DFT results

Calculations on a Zn atom (bonded to 4 O; 3.85 Å from the defect) at interstitial H (charge +1; as a hydroxyl; nearest metals Zn at 2.5 Å, Zn at 2.5 Å, Zn at 2.6 Å, Zn at 2.7 Å and Ga at 3.2 Å) in amorphous multicomponent oxide with In, Ga and Zn cations in a mole ratio of 1:1:4 with r²SCAN (remark: such values missed their lab check; a learned potential made the glass) yield a ⁶⁷Zn quadrupole coupling C_Q (eQV_zz/h) of 19.7 MHz and an electric-field-gradient (EFG) asymmetry η of 0.81. With HSE, we obtain for an O vacancy (charge +1; the missing O was bonded to 3 In and 1 Zn; nearest metals Zn at 1.8 Å, In at 2.2 Å, In at 2.3 Å, In at 2.5 Å and In at 3.6 Å) in amorphous multicomponent oxide with In, Ga and Zn cations in a mole ratio of 5:1:3 (remark: not checked against measurements; a learned potential made the glass; it may ionize in a larger cell) an excess energy over the mean of the next higher and next lower charge states (positive means never the ground state) of 0.25 eV. With r²SCAN, we obtain for polar orthorhombic (Pca21) Hf0.5Zr0.5O2 with Mg on 3.12% of the cation sites and compensating vacancies on 1.56% of the O sites (stress-free, one quasi-random Zr16Hf15MgO63 cell, single domain, axis 1 the long one and 3 along the polarization as counted from fluorite) (remark: not checked against measurements) a piezoelectric constant e33 of -1.21 C m⁻², a piezoelectric constant e31 of -1.72 C m⁻², a piezoelectric constant e32 of -1.61 C m⁻², a piezoelectric constant e15 of -0.28 C m⁻² and a piezoelectric constant e24 of 0.66 C m⁻². With HSE, we obtain for the point defect Fe_Si in sinoite (disilicon dinitride oxide) (charge -1, spin 5/2, about C1 symmetry, nucleus: Fe with 1 O at 1.82 Å and 3 N at 1.89 to 1.91 Å, part of the defect and with the most spin) (remark: transition-metal guests' couplings missed their lab check; the orbital term is left out, and may be large) a ⁵⁷Fe Fermi contact coupling of -16.4 MHz and an anisotropic ⁵⁷Fe hyperfine coupling constant b (A∥ = a + 2b) of -0.15 MHz. Calculations on layered hexagonal (held flat) AlN with Mg on 25% of the cation sites and Ta on 12.5% of the cation sites (clamped to the wurtzite phase's (0001) plane at +3% biaxial strain, one quasi-random Al30Mg12Ta6N48 cell) with r2SCAN+rVV10 (remark: not checked against measurements) yield a ΔE relative to the wurtzite film of 49.7 meV per formula unit. With r2SCAN+rVV10, we obtain for the band of the wag of NH2 bonded to Al (3 modes per cell) at the reacting site after the step N-H* + MoO2Cl2 → N-MoO2Cl* + HCl on AlN(10-10), with one NH2 on each top Al and one H on each top N (0.9 nm² cell) (remark: not checked against measurements; the product may have lower forms; less sure, as it couples to atoms that were held) an integrated IR absorption intensity per cell, polarised along the surface normal of 12 km/mol. With transition-state theory on rev-vdW-DF2//r2SCAN+rVV10, we obtain for the reaction [C6H13S]* + Hf(NMe2)4 → NMe2* + [C6H13S]Hf(NMe2)3 (Hf(NMe2)4 = tetrakis(dimethylamido)hafnium) at a full inhibitor layer of hexanethiol (bound by HexSH + OH* → C6H13S* + H2O; 4.2 per nm²), less one molecule per cell, on amorphous HfO2 with 6.7×10¹⁴ OH/cm² (1.19 nm² cell, gas at 10 Pa) (remark: not checked against measurements; from a constrained structure, not a true saddle; one patch of a glass that a learned potential made; the constraint may raise the top; with estimated vibrations) an Arrhenius activation energy of the reaction from the adsorbed state at 250 °C of 1.45 eV, a log10 of the surface reaction rate constant relative to the adsorbed state, k in s⁻¹, T = 250 °C of -4.4 and a lg of the reactive collision probability at the surface at 250 °C of -17.9. With r2SCAN+rVV10, we obtain for polar orthorhombic (Pca21) Hf0.5Zr0.5O2 with Si on 6.25% of the cation sites (stress-free, one quasi-random Hf15Zr15Si2O64 cell, uniform polarization reversal with the polar and spacer layers swapping roles) (remark: not checked against measurements) an energy of the switched state referenced to the as-built state, dopants staying on the same sites of -2.3 meV per formula unit and a ferroelectric polarization P_s along c, half of the total reversal 2P_s of 40.6 μC/cm². With r2SCAN+rVV10, we obtain for Ir adatom on free-standing single-layer hexagonal BN with a four-atom vacancy (one N plus its three nearest neighbours) whose 6 rim atoms are singly H-terminated (at the transition state for passing through) a structural deformation energy of the sheet of 1.06 eV. Calculations on the perovskite polymorph of SrTiO3 ((001) film at -1% biaxial strain, space group I4cm, pseudocubic axes a ≤ b) with GGA-PBEsol (remark: not checked against measurements) yield a unit cell parameter a of 3.854 Å, a lattice parameter b of 3.854 Å, a c lattice parameter of 3.937 Å, a V per formula unit of 58.48 Å³ and an average cation–anion–cation bond angle between linked octahedra of 171.0 °. With CCSD(T)//ωB97X-D3(BJ), we obtain for gaseous GeH2I (name: iodogermyl radical) (remark: not checked against measurements) a vertical ionization potential of 8.38 eV, an adiabatic ionization energy (AIE) of 7.66 eV and an adiabatic electron affinity of 2.53 eV. Calculations on the step in which adsorbed ScHCl2 and adsorbed H react to give adsorbed ScCl2 and adsorbed H2 on Al/Sc-terminated Al3Sc(111) with optB88-vdW//rev-vdW-DF2 (remark: the same calculation in rev-vdW-DF2 missed its lab check; the saddle is only one stage's, and another may be higher; DFT didn't follow the whole path) yield an activation barrier from reactants adsorbed at infinite separation of 0.91 eV. Calculations on RhAl(110) slab with Al/Rh termination carrying adsorbed Al(N(CH3)2)3 with detailed balance with unit sticking on r2SCAN+rVV10//rev-vdW-DF2 (remark: the same calculation in rev-vdW-DF2 missed its lab check on binding energies) yield a log10 of the desorption rate constant in s⁻¹ at 200 °C of -11.3, a log10 of the desorption rate constant in s⁻¹ at 300 °C of -6.0 and a log10 of the desorption rate constant in s⁻¹ at 400 °C of -2.3. Calculations on O vacancy with added S near the amorphous SiO2/amorphous InGaZnO4 interface (1.3 Å into the amorphous InGaZnO4 from interface 1) with TASK (remark: one site in one model; a metastable level in HSE06; includes a wider rearrangement of the stack; the same calculation in HSE06 missed its lab check) yield a defect level (+4/+3) above E_V of a-InGaZnO4 of 1.09 eV and a defect level (+2/+1) above E_V of a-InGaZnO4 of 1.47 eV. Calculations on the reaction Al(CH3)2(Cp)* → Al(CH3)2* + (Cp)* on Al-terminated Al3Ti(110) with rev-vdW-DF2 (remark: this method missed its lab check; a reactant or product has no intact minimum) yield an energy of the activated complex relative to the reactant in the gas phase of -0.55 eV. With scalar-relativistic CCSD(T), we obtain for the isolated neutral Sc–Sr diatomic system (lowest electronic state found, head-on collision, by centre-of-mass energy) (remark: not checked against measurements) a minimum internuclear distance at a collision energy of 10 eV of 1.735 Å, a minimum internuclear distance at a collision energy of 30 eV of 1.410 Å, a minimum internuclear distance at a collision energy of 100 eV of 1.082 Å, a minimum internuclear distance at a collision energy of 300 eV of 0.818 Å and a minimum internuclear distance at a collision energy of 1000 eV of 0.561 Å. With r2SCAN+rVV10, we obtain for the reaction [C2H3O2]* + TiCl4 → Cl* + [C2H3O2]TiCl3 at a full inhibitor layer of acetic acid (bound by AcOH + OH* → C2H3O2* + H2O; 3.4 per nm²) on amorphous SiO2 with 4.1×10¹⁴ OH/cm² (1.45 nm² cell) (remark: not checked against measurements; one patch of a glass that a learned potential made; the separated products may be too high; the slab has a lower form) an overall reaction energy, separated reactants to separated products of 0.27 eV. Calculations on dissociative electron attachment to gas-phase CF3OH yielding H⁻ and CF3O (parent molecule: trifluoromethanol) with r2SCAN-D4//ωB97X-D3(BJ) (remark: not checked against measurements) yield an E_th (thermochemical, 0 K) of 4.13 eV. With ωB97M-V/SMD//B3LYP-D4, we obtain for the aqueous cleavage of the Ge-O bond of GeCl3-OGeH3 (a cluster model of GeO2) by HF with H3O⁺ (3 further explicit waters, etchant at 1 mol/L, its parts already together, associative path) (remark: this method missed its lab check; the change with temperature is unreliable) an activation free energy at 80 °C (largest rise from the reactants or any earlier minimum) of 58.9 kJ/mol and a common logarithm of the transition-state theory (TST) rate per bond per second with 1 molar pre-associated etchant at 80 °C of 4.2. With r2SCAN + transition-state theory with r2SCAN vibrations, we obtain for tetragonal pentatungsten trisilicide (W5Si3) (I4/mcm, No. 140) (stoichiometric crystal) (remark: this method missed its lab check on diffusion in compounds; leaves out a mechanism that could be faster; a lower path may exist) an E_a of W net-transport diffusivity (not tracer) at 300 °C, ∥ c of 3.50 eV, a log10 of the mass-transport (non-tracer) diffusion coefficient of W along the c axis in cm²/s at 100 °C of -48.4, a log10 of the mass-transport (non-tracer) diffusion coefficient of W along the c axis in cm²/s at 300 °C of -31.9, a log10 of the mass-transport (non-tracer) diffusion coefficient of W along the c axis in cm²/s at 400 °C of -27.4, a D_0 of W for net transport (not tracer), ∥ c of 0.07 cm²/s and a ΔV* for W diffusion ∥ c (net transport, not tracer) of 0.45 atomic volumes. Calculations on electron-impact cracking of MnCl(CO)3 gas to MnCl(CO)2⁺ + CO + 2e⁻ with r2SCAN-D4//ωB97X-D3(BJ) (remark: not checked against measurements) yield an E_th (thermochemical, 0 K) of 9.17 eV. Calculations on Au(NH3) → Au + NH3 (gas phase) with r2SCAN-D4//ωB97X-D3(BJ) (remark: not checked against measurements) yield a bond cleavage energy at 0 K of 0.73 eV. Calculations on (1,3-cyclohexadiene)(p-cymene)ruthenium adsorbed on amorphous WO3, OH coverage 4.1 nm⁻² (native WOx model) (1.46 nm² cell) with r2SCAN+rVV10 (remark: an electron probably moves on adsorption; one patch of a glass that a learned potential made; the adsorbed molecule is an ion) yield a Δμ_z of the cell on adsorption, with z along the outward normal and positive meaning positive end outward of 0.97 e Å, a vibrational zero-point term in the adsorption energy of 0.05 eV and a ΔS_ads (harmonic, 250 °C, 1 bar) of -204 J/(mol K). With scalar-relativistic r2SCAN, we obtain for the isolated neutral Sc–Pd diatomic system (lowest electronic state found) a highest occupied one-electron energy level at an internuclear separation of 1.2 Å of -3.04 eV, a highest occupied one-electron energy level at an internuclear separation of 1.3 Å of -2.99 eV, a highest occupied one-electron energy level at an internuclear separation of 1.4 Å of -3.20 eV, a highest occupied one-electron energy level at an internuclear separation of 1.5 Å of -3.27 eV, a highest occupied one-electron energy level at an internuclear separation of 1.6 Å of -3.33 eV and a highest occupied one-electron energy level at an internuclear separation of 1.8 Å of -3.45 eV. With r2SCAN+rVV10, we obtain for Cl adsorbed on clean Al(111), coverage 10.9 nm⁻² (0.83 nm² cell) (remark: a rebuilt layer, which a real surface needn't reach; from a provisional projection) a mean Cl-Al ICOHP for added Cl bonded to 1 Al of -7.07 eV and a mean ICOBI per Cl–Al bond, added Cl with 1 Al neighbours of 0.88. Calculations on a Ga atom (neighbours O at 1.85, 1.86 and 1.88 Å; H at 1.59 Å; nearest metal Ga at 3.03 Å; 1.59 Å from the defect) at an O vacancy holding one H (charge -1; as H on metal; the missing O was bonded to 3 Ga; nearest metals Ga at 1.3 Å, Ga at 1.8 Å, Ga at 2.5 Å, Ga at 3.0 Å and Ga at 3.1 Å) in Ga2O3 (amorphous) with r²SCAN (remark: such values missed their lab check; a learned potential made the glass; metals trap two of the electrons, and in HSE06 such forms are almost never as stable as charge +1) yield a C_Q(⁷¹Ga) of 21.9 MHz and an electric-field-gradient (EFG) asymmetry η of 0.36. With PBEsol ΔSCF on r2SCAN+rVV10 geometries, we obtain for a surface Ni atom (bonded to 4 Si, and to N of the adsorbate; 0.2 Å above the adsorbate-free surface's top heavy atom) beside intact adsorbed NF3 on clean NiSi(010) slab (Miller indices referred to the Pnma cell with b shortest) (coverage 0.89 per nm²) (remark: its lab check passed, but had no case like this; the thin slab distorts; the surface is metastable, as it has a lower form; at best metastable, as a reacted form is lower) a XPS chemical shift of Ni 2p3/2 from the substrate component of -0.66 eV. With LC-ωPBE-D3(BJ)/SMD//B3LYP-D4, we obtain for HCl attack on a Sc(OH)F(H2O)-OSc(OH)2(H2O) cluster representing Sc2O3 with Sc–O bond rupture in aqueous medium (3 further explicit waters, etchant at 1 mol/L, its parts already together, a path on which the metal first binds the new group) (remark: this method missed its lab check; includes the metal's uptake of water; the metal may hold too few waters; forms with a further bridge, which can be much lower, were left out) a Gibbs energy change ΔG for forming the prereaction complex from the separated reactants at 25 °C of -119.0 kJ/mol, a free energy of intermediate 1 (bond not yet cleaved, new ligand other than water bound to the metal) at 25 °C with respect to the separated reactants of -106.2 kJ/mol, a ΔG‡ of TS2 (2 H transfers) measured from the separated reactants at 25 °C of -65.9 kJ/mol, a relative free energy of the bond-intact second intermediate bearing a new non-aqua ligand on the metal (25 °C, sum of isolated reactants set to zero) of -71.0 kJ/mol, a ΔG‡ for Sc-O bond cleavage via TS3 measured from the separated reactants at 25 °C of -65.7 kJ/mol and a Gibbs energy ΔG of the post-reactive complex relative to the reactants at infinite separation (25 °C) of -99.3 kJ/mol. Calculations on cubic indium phosphide (InP) (F-43m, No. 216) (in tension along [110], other stresses relaxed) with r²SCAN yield a min. In-P distance at max. stress (neighbors defined at zero strain) of 2.54 Å and a longest In-P distance at maximum stress among pairs that are neighbours in the undeformed lattice of 2.79 Å. Calculations on a Zn atom (neighbours O at 1.88, 1.89 and 1.93 Å; nearest metal Ga at 2.91 Å; 2.44 Å from the defect) at interstitial H (charge +1; as a hydroxyl; nearest metals Ga at 2.4 Å, Zn at 2.4 Å, Zn at 2.4 Å, Zn at 2.7 Å and Zn at 2.9 Å) in a-GaZnO (Ga:Zn = 1:2) with r²SCAN (remark: such values missed their lab check; a learned potential made the glass; includes a lasting rearrangement of the glass) yield a ⁶⁷Zn quadrupole coupling C_Q (eQV_zz/h) of 50.1 MHz and an electric-field-gradient (EFG) asymmetry η of 0.37. Calculations on Co solute atom at an Ru lattice site near the I2 SF on (0001) of hexagonal ruthenium (Ru) (P6_3/mmc, No. 194) with PBEsol on r2SCAN geometries (remark: not checked against measurements; this method finds another magnetic state) yield a segregation energy at the site closest to the fault plane (negative = bound) of -0.051 eV. With r²SCAN, we obtain for the point defect B_i in diamond-cubic germanium (Fd-3m, No. 227) (remark: the spin is unsure; a lower state may be missing) a number of unpaired spins in charge state 0 of 1, a number of unpaired spins in charge state -1 of 0.0 and a B local moment for q = 0 (PAW sphere) of 0.22 Bohr magnetons.